SevenNet-l3i5 (machine-learned potential) run on monoclinic Co5Cu (C2/m, #12) finished: lowest optical phonon at the zone centre (negative if imaginary) = 99.00 cm⁻¹
MACE-MPA-0 (machine-learned potential) run on tetragonal In3Sc5 (I4/mmm, #139) finished: lowest optical phonon at the zone centre (negative if imaginary) = 83.30 cm⁻¹
PET-OMAD-S (machine-learned potential) run on orthorhombic Al4NbPt2W2 (C222, #21) finished: lowest optical phonon at the zone centre (negative if imaginary) = -91.13 cm⁻¹
r2SCAN meta-GGA run on LaNbB4 (P6/mmm) finished: lowest optical phonon at the zone centre (negative if imaginary) = 145.7 cm⁻¹
PET-OMat-S (machine-learned potential) run on monoclinic As2BiLa6P3 (C2/m, #12) finished: lowest optical phonon at the zone centre (negative if imaginary) = 53.25 cm⁻¹
DFT-LDA run on RbVN2 (Fd-3m) finished: lowest optical phonon at the zone centre (negative if imaginary) = -142.1 cm⁻¹
SevenNet-0 (machine-learned potential) run on rhombohedral Fe4MgTi3 (R-3m, #166) finished: lowest optical phonon at the zone centre (negative if imaginary) = 104.3 cm⁻¹
HSE06 hybrid DFT run on tetragonal La4OSc2 (I4/mmm, #139) finished: lowest optical phonon at the zone centre (negative if imaginary) = 40.85 cm⁻¹
PET-MAD-S 1.6+D3(BJ) (machine-learned potential) run on monoclinic ordered Rb1.5K0.5CuAs (Pm, #6) finished: lowest optical phonon at the zone centre (negative if imaginary) = 55.43 cm⁻¹
SevenNet-l3i5 (machine-learned potential) run on cubic HfLiNi4 (F-43m, #216) finished: lowest optical phonon at the zone centre (negative if imaginary) = 105.3 cm⁻¹
MACE-MPA-0 (machine-learned potential) run on tetragonal Cl4Cu2Zn (I-42m, #121) finished: lowest optical phonon at the zone centre (negative if imaginary) = 42.53 cm⁻¹
DFT (PBEsol) run on tetragonal CPd2 (I4/mcm, #140) finished: lowest optical phonon at the zone centre (negative if imaginary) = -237.1 cm⁻¹
DFT (PBEsol) run on tetragonal AgCdInSe4Si (I-4, #82) finished: lowest optical phonon at the zone centre (negative if imaginary) = 14.91 cm⁻¹
rVV10 run on monoclinic Cl4GeMn (C2/m, #12) finished: lowest optical phonon at the zone centre (negative if imaginary) = 63.57 cm⁻¹
HSE06 hybrid DFT run on Nb2CuAl3 (R-3m) finished: lowest optical phonon at the zone centre (negative if imaginary) = 135.2 cm⁻¹
PET-MAD-S 1.6 (machine-learned potential) run on rhombohedral Cl6PdRa (R-3m, #166) finished: lowest optical phonon at the zone centre (negative if imaginary) = -27.17 cm⁻¹
HSE12s run on rhombohedral InNb3Ru4 (R-3m, #166) finished: lowest optical phonon at the zone centre (negative if imaginary) = 108.8 cm⁻¹
DFT (PBEsol) run on cubic BiO3Ti (Pm-3m, #221) finished: lowest optical phonon at the zone centre (negative if imaginary) = -75.74 cm⁻¹
MACE-MPA-0 (machine-learned potential) run on Co2Cu4AgNi (Pmm2) finished: lowest optical phonon at the zone centre (negative if imaginary) = 60.32 cm⁻¹
r2SCAN meta-GGA run on cubic Cd3In (Pm-3m, #221), ε_biax = +2.4% in the (001) plane finished: lowest optical phonon at the zone centre (negative if imaginary) = 41.38 cm⁻¹
DFT (PBEsol) run on tetragonal As3Co4Eu (P4/mmm, #123) finished: lowest optical phonon at the zone centre (negative if imaginary) = 93.82 cm⁻¹
SevenNet-0 (machine-learned potential) run on tetragonal BaFe2LuO5 (P4/mmm, #123) finished: lowest optical phonon at the zone centre (negative if imaginary) = -229.2 cm⁻¹
DFT (PBEsol) run on tetragonal CoPdSi (P4/nmm, #129) finished: lowest optical phonon at the zone centre (negative if imaginary) = 128.1 cm⁻¹, reflectance at 589 nm = 48.87 %, refractive index at 589 nm = 3.906, extinction coefficient at 589 nm = 2.547, refractive index at 193 nm = 1.692, extinction coefficient at 193 nm = 1.893
DFT-LDA run on trigonal Co4Nb2Pt3 (P-3m1, #164) (remark: doubtful) finished: lowest optical phonon at the zone centre (negative if imaginary) = -100.8 cm⁻¹
DFT (PBEsol) run on cubic CoNb7 (Im-3m, #229) finished: lowest optical phonon at the zone centre (negative if imaginary) = 71.00 cm⁻¹
rVV10 run on monoclinic PtS8SnV2 (P2/m, #10) finished: lowest optical phonon at the zone centre (negative if imaginary) = -97.21 cm⁻¹
SevenNet-0 (machine-learned potential) run on cubic FeGeNi2 (Fm-3m, #225) finished: lowest optical phonon at the zone centre (negative if imaginary) = 113.1 cm⁻¹
HSE06 hybrid DFT run on TaIr (Cmcm) finished: lowest optical phonon at the zone centre (negative if imaginary) = 116.8 cm⁻¹
MEAM (force field) run on orthorhombic Fe2Mn (Cmcm, #63) finished: lowest optical phonon at the zone centre (negative if imaginary) = 85.35 cm⁻¹
PET-OMat-S (machine-learned potential) run on rhombohedral Te4Ti3 (R-3, #148) finished: lowest optical phonon at the zone centre (negative if imaginary) = 60.84 cm⁻¹
PET-OMAD-S (machine-learned potential) run on Sc2TeSe (P4/mmm) finished: lowest optical phonon at the zone centre (negative if imaginary) = 48.41 cm⁻¹
DFT (PBEsol) run on rock-salt NiO, ε_biax = +0.8% in the (001) plane (remark: not the ground state; doubtful) finished: lowest optical phonon at the zone centre (negative if imaginary) = 309.0 cm⁻¹